DFT results

- 4H-SiC, Ga-on-Si substitution neighboring a Be-on-Si substitution (Ga(Si)–Be(Si)), 4H polytype, charge 0, spin 1/2, on the hexagonal site of Si and the hexagonal site of Si, about C1 symmetry, nucleus: Si with 4 C at 1.85 to 1.91 Å, 1.87 Å from the atom with the most spin: DD-PBE0 on HSE06 geometries (remark: not fully relaxed; probably depends on the cell's size; the isotropic part lacks core polarization) isotropic ²⁹Si hyperfine coupling a 15.2 MHz, axial ²⁹Si hyperfine coupling b (A∥ = a + 2b) -0.87 MHz